Calculated properties

Calculations on Ba4N2HI in R-3m, no. 166 with r2SCAN yield a static dielectric constant of 56.1.